| Crystal | Symmetry | System | Functional | Result |
|---|---|---|---|---|
| PbPtO3 | Cmcm, orthorhombic | cell parameters taken from BaPtO3 | GLLB-SC | effective mass of electrons 0.84 m₀ |
| HgPb4S3Se2 | I4/mmm, tetragonal | - | PET-OMat-S (machine-learned potential) | heat of formation -0.42 eV/atom |
| Sc3VRu4 | R-3m | - | PET-OMat-S (machine-learned potential) | heat of formation -0.48 eV/atom |
| Cd4Be3S6Se | R3m, rhombohedral | - | PBEsol | effective mass of electrons 0.21 m₀ |